DFT results

r²SCAN+U gives Mn2VSbO6 (P21/c) a mean on site force constant (Mn) of 131 N/m, a mean on site force constant (V) of 288 N/m, a mean on site force constant (Sb) of 567 N/m and a mean on site force constant (O) of 203 N/m.